DFT results

MACE-MPA-0 (machine-learned potential) predicts that TiRh2 (#12) has a V/N of 14.6 Å³ per atom.